Simulation summary

monoclinic As2 Bi1 In1 Se2 Te4 in #6 was studied in r2SCAN+rVV10 (remark: doubtful: the gap is so narrow that the bands may be inverted), where its hole mass (harmonic mean over directions) equals 0.325 m_e.